We ran PET-OMat-S (machine-learned potential) on CoHf5 (P4/mmm) and found that its volume per atom is 20.0 A^3/atom.